Simulation summary

hcp Ru Σ7 (21-30)[0001] symmetrical tilt grain boundary with Ag impurity, substitutional at a Ru site 2.1 Å from the GB plane, one solute per 0.61 nm² by r2SCAN (remark: this method missed its lab check) => solute binding energy relative to a substitutional site in bulk Ru, negative if bound -0.43 eV